{"formula": "LiCuAl2Ge4N8", "sg": "P1", "xc": "the study of doping limits (r2SCAN, against HSE06's band edges)", "p-type Fermi level limit above E_v [eV]": 0.76, "n-type Fermi-level pinning position below the conduction band edge [eV]": 1.06, "lower of the n-type and p-type doping limits [eV]": 0.76}
{"formula": "calcium lead sulfide Ca3PbS4", "sg": "I-43m, No. 217", "case": "S-site P", "xc": "the study of a defect (r2SCAN, against HSE06's band edges, with one trapped carrier's self-interaction removed)", "energy of formation of the defect with the Fermi energy at the gap centre, in the growth limit that favours it [eV]": 0.74}
{"formula": "KB4CN3", "sg": "P-6m2, No. 187", "case": "(0001) face", "xc": "r2SCAN", "ionization energy [eV]": 1.0}
{"formula": "manganese aluminum boride Mn4AlB5", "sg": "Cmcm, No. 63", "xc": "r2SCAN", "heat of formation [eV/atom]": -0.4}
{"formula": "HgMnTeO6", "sg": "P312, No. 149", "xc": "r2SCAN+U", "B_0 [GPa]": 129}
{"formula": "NbS3-I", "sg": "P-1", "xc": "r2SCAN+rVV10", "modulus of rigidity [GPa]": 28, "Young modulus [GPa]": 70}
{"formula": "CsAlSe2", "sg": "C2/c", "xc": "the study of doping limits (r2SCAN, against HSE06's band edges)", "p-type Fermi level limit above E_v [eV]": -0.51, "n-type Fermi-level pinning position below the conduction band edge [eV]": 0.37}
{"formula": "pyrochlore Y2Ge2O7", "sg": "Fd-3m", "case": "interstitial Cl", "xc": "the study of a defect (r2SCAN, against HSE06's band edges)", "energy of formation of the defect with the Fermi energy at the gap centre, in the growth limit that favours it [eV]": 8.24, "interstitial incorporation energy of chlorine from its elemental phase, with the Fermi level at the centre of the band gap [eV]": 7.04}
{"formula": "scandium indium aluminum oxide ScInAl2O6", "sg": "P21/m, No. 11", "xc": "r2SCAN", "crystal density [g/cm^3]": 5.40, "energy relative to competing phases [meV per atom]": 36, "cohesion energy [eV/atom]": 6.10}
{"formula": "sodium aluminum sulfide NaAlS2", "sg": "I-42d, No. 122", "xc": "r2SCAN", "electronic contribution to the dielectric constant from r2SCAN": 3.75}
{"formula": "Hf3NbSi4As4", "sg": "Pmma, No. 51", "case": "(001) face", "xc": "the study of adsorption in HSE06 (starting from r2SCAN's structures)", "H adsorption energy (HSE06) [eV]": -0.50, "OH adsorption energy (HSE06) [eV]": 0.21, "HSE06 adsorption energy of H relative to that of OH [eV]": -0.70}
{"formula": "intermetallic Ru2ZrAl", "sg": "P4/mmm, No. 123", "case": "(001) face", "xc": "r2SCAN", "E_surf [J m-2]": 2.5}